Computed values

Crystal, System, Functional, Remark, Result
a-Ga2O3, "O atom (bonded to 3 Ga at 1.85 to 1.95 Å), melt-quench model no. 8, without defects", DFT (r2SCAN), such values missed their lab check; a learned potential made the glass, NQCC C_Q for ¹⁷O 5.00 MHz; EFG asymmetry parameter η 0.76
reaction Zr(CH3)2Cp2(g) + 2 SiHCl3(g) + 6 H2(g) → ZrSi2(s) + 6 C2H4(g) + 6 HCl(g), -, optB88-vdW//rev-vdW-DF2, "this method missed its lab check, putting depositions too far uphill", "reaction energy without zero-point or thermal corrections 6.05 eV; thermodynamic driving force as ΔG of reaction at 200 °C, each gas at 1 bar 3.83 eV; thermodynamic driving force as ΔG of reaction at 300 °C, each gas at 1 bar 3.27 eV; thermodynamic driving force as ΔG of reaction at 400 °C, each gas at 1 bar 2.73 eV"